Calculated properties

Compound; Symmetry; System; Functional; Remark; Result
SiCl2I2* → SiClI2* + Cl* on the Ni/Si-terminated NiSi(010) surface (lattice parameters b < a < c); -; -; r2SCAN+rVV10//rev-vdW-DF2; "the same calculation in rev-vdW-DF2 missed its lab check; the path may rise further; only an estimate, as no saddle converged"; "E_TS − E_IS, with the adsorbed reactant as initial state 0.20 eV; E_TS relative to the gas-phase reactant -0.71 eV"
In-Ga-Zn oxide (amorphous, 3:2:1 metal atomic ratio); -; O atom (neighbours Ga at 1.84 Å (which has 4 O), Ga at 2.08 Å (6 O), In at 2.13 Å (4 O), In at 2.39 Å (6 O)), pristine, quenched model 5, 1 eV broadening, energies calibrated against the measured ZnO peak; LAK with a full core hole on r2SCAN geometries; "such values missed their lab check; a learned potential made the glass"; "X-ray absorption onset E_onset at the O K edge (0.25 Mb criterion) 532.23 eV; center of mass of the O K-edge XAS spectrum between 528 and 548 eV 538.35 eV; O K-edge XAS peak position (1st of 3 peaks) 534.1 eV; O K-edge absorption peak energy (2nd of 3 peaks) 536.1 eV; energy of the 3rd of 3 peaks in the O K-edge XAS spectrum 538.4 eV"
wurtzite InN; -; platinum at the indium position; DFT-r2SCAN; -; "Q_Bader(Pt), q = +3 1.17 e; Q_Bader(Pt), q = +2 1.05 e"
glassy AlF3; -; reaction Al(py)* + pyridine(g) → Al(py)2* (py = pyridine) at a top Al atom (originally bonded to 5 F), surface unit cell of 1.39 nm²; RPBE//r2SCAN+rVV10; "not checked against measurements; a state may be metastable; one site of one small amorphous model"; ΔE_rxn for the ligand-uptake step -0.74 eV
interstitial O near the interface of amorphous Al2O3 on amorphous In3GaZn2O8; -; 2.3 Å into the amorphous Al2O3 from interface 1, bonded to 2 O at charge +2, bonded to 1 Al + 1 In + 1 Zn at charge -2; HISS; "one site in one model; the defect moves or rebonds away from this site; its depth differs with its charge; the same calculation in HSE06 missed its lab check"; "+1/0 CTL referenced to the VBM of amorphous In3GaZn2O8 1.53 eV; 0/-2 CTL referenced to the VBM of amorphous In3GaZn2O8 2.37 eV"
C1 W1; P-6m2, hexagonal; vacancy-assisted scandium migration, replacing tungsten, with a tungsten-site vacancy as its partner; DFT-r2SCAN; "this method missed its lab check; may not be converged with the cell's size"; activation energy of diffusion at a fixed vacancy concentration 3.10 eV
MoC; P-6m2; Be on Mo's site, rich limits set by the pure elements or spontaneous vacancies, ignoring other compounds; optB86b-vdW on r2SCAN geometries; not checked against measurements; "solution energy of Be under Mo-rich conditions, relative to bulk Be 4.10 eV; solution energy of Be under C-rich conditions, relative to bulk Be 3.65 eV"
SrTiO3 glass; -; reaction Sr-O + NH3 → Sr-NH2 + H-O of one molecule with one Sr-O bond, a single representative Sr–O bond, 2.5 Å, whose attacked Sr has 8 O nearest neighbours and whose leaving O has 1 Ti and 3 Sr at angles of 94°, 106° and 114° to it, after the reaction step; r2SCAN+rVV10; "a learned potential made the glass; other bonds change too"; "Bader effective charge of the Sr being attacked 1.60 e; Bader effective charge of the departing O atom -1.32 e; Bader effective charge of the N atom originating from the molecule -1.45 e; Bader charge on the transferred H atom 0.60 e"
reaction SiHF3 + HOCl → HCl + SiF3(OH) in aqueous solution; -; undissociated species, c = 1 mol/L, pure H2O as implicit solvent only; PBE0-D3(BJ)/SMD//B3LYP-D4; checked against only a few measurements; Δ_rG(25 °C) -353.9 kJ/mol
an extra B atom in amorphous W2N; -; mean over cells, without zero-point energy; RPBE on rescaled r2SCAN geometries; "not checked against measurements; a cell of the glass isn't fully settled; the settled glass's own saddles weren't calculated, which makes the barrier unsure; for H in metallic glasses such barriers are mostly above the measured ones; a learned potential made the glass"; apparent activation energy of permeation per atom, α-rhombohedral B reference 1.46 eV
W(CH3)6(g) + 12 O3(g) → W(s) + 6 CO2(g) + 9 H2(g) + 12 O2(g); -; -; rev-vdW-DF2; this method missed its lab check, putting depositions too far uphill; "ΔE_el for the reaction -40.19 eV; ΔG_rxn (200 °C, each gas at 1 bar) -49.91 eV; ΔG_rxn (300 °C, each gas at 1 bar) -51.67 eV; ΔG_rxn (400 °C, each gas at 1 bar) -53.43 eV"
conversion of adsorbed Hf(NH2)F and adsorbed hydrogen into adsorbed Hf(NH2) and adsorbed HF on Hf/N-terminated HfN(100); -; -; rev-vdW-DF2; "this method missed its lab check; freeing the products takes more than this barrier; the path's real top is probably higher; only an estimate, as no saddle converged; a reactant or product has no intact minimum"; activation energy relative to the separately adsorbed reactants 3.05 eV